## AgCuZrSe3 in Pmma
DFT (r2SCAN) results
ΔE$_{f}$: -0.84 eV atom⁻¹

## Bi2NiMnO6 in R3
r2SCAN+U results
conduction-band density of states effective mass: 0.88 m0
minimum interband spacing to the next-higher band over near-edge electron states: 1.32 eV
lightest principal electron mass: 0.69 m0
maximum directional electron effective mass: 0.72 m0
energy separation to the next conduction band at the CBM: 1.50 eV
valence-band DOS effective mass: 4.93 m0